First-principles data

At the RPBE on rescaled rev-vdW-DF2 geometries level, inward diffusion of C at the Al/Ni-terminated NiAl(110) surface (1.4 C atoms/nm², from its most stable site up to 2.15 Å deep to that 2.15 to 4.3 Å deep) (remark: not checked against measurements; a whole plane shifted sideways, so it may depend on the slab's size) shows an overall electronic energy barrier (w/o ZPVE) of 0.88 eV.
According to optB88-vdW//rev-vdW-DF2, the reaction MoCp(CO)2* → Mo(CO)2* + (Cp)* on Mo(111) (remark: this method puts whole depositions too far uphill) has an energy change of the surface reaction, each species adsorbed on its own of -0.10 eV.